Calculated properties

DFT (r2SCAN) run on rock-salt RbCl [Fm-3m], (001) surface, 16.7 Å film finished: E_surf = 0.1 J m-2
DFT (PBE) run on OS₂Ti₂ (11-20) surface [P-6m2], slab thickness = 6.7 Å (remark: doubtful: it includes the strain energy of another functional's geometry) finished: E_surf = 0.9 J m-2